Calculations on a Ta_i center in sapphire (aluminium oxide) (charge +2, spin 1/2, about Ci symmetry, nucleus: Ta with 6 O at 2.08 to 2.11 Å and 2 Al at 2.33 Å, part of the defect and with the most spin) with DFT-HSE06 (remark: transition-metal guests' couplings missed their lab check; this charge is never the stable one; the orbital term is left out, and may be large; the isotropic part lacks core polarization; in a test radical the isotropic part was over 25% off the all-electron value) yield an anisotropic hf constant b(¹⁸¹Ta) (defined by A∥ = a + 2b) of -63.0 MHz.